Simulation summary

[r2SCAN] Hf2IrPdSnAs (R3m), (01-18) surface (remark: may be polar): E_surf = 1.84 J m⁻²
[r2SCAN] monoclinic GaAl7N8 (Cm), (023) face: E_surf = 2.44 J m⁻²
[r2SCAN] monoclinic Li10SrLa4Al4SiO20 (Cm), (20-1) face (remark: may be polar): E_surf = 1.25 J m⁻²
[r2SCAN] pyrite FeS2, (110) face, spin-paired calculation: E_surf = 1.62 J m⁻²
[r2SCAN] ErPt2Al3 (P6/mmm), (20-21) surface: E_surf = 1.67 J m⁻²
[r2SCAN] PbSn2I6 (P-31m), (10-12) surface: E_surf = 0.09 J m⁻²
[PBEsol] hexagonal CaY3CuAu3Si4 (P63/mmc), (0001) face: E_surf = 1.54 J m⁻²
[r²SCAN+rVV10] rhombohedral CsBiTe2 (R-3m), (10-17) face: E_surf = 0.33 J m⁻²
[r²SCAN+rVV10] Si5O(PO4)6 (R-3), (02-21) surface (remark: perhaps lowered by a distortion): E_surf = 1.48 J m⁻²
[PBEsol] cubic CaRhGe3 (Pm-3n), (110) face (remark: perhaps lowered by a distortion): E_surf = 1.03 J m⁻²
[r2SCAN] orthorhombic NbMoN3 (Cmcm), (021) face: E_surf = 1.71 J m⁻²
[r²SCAN+rVV10] rhombohedral KLaTe2 (R-3m), (10-14) face: E_surf = 0.40 J m⁻²
[r²SCAN+rVV10] triclinic Hg2NbVO6 (P1), (01-1) face: E_surf = 0.54 J m⁻²
[r2SCAN] LuHgHf2N2 (P63/mmc), (10-11) surface: E_surf = 1.77 J m⁻²
[r2SCAN] cubic ScTiN2 (Fd-3m), (100) face: E_surf = 1.43 J m⁻²
[r2SCAN] trigonal Li3DyAs2 (P-3m1), (01-13) face: E_surf = 0.78 J m⁻²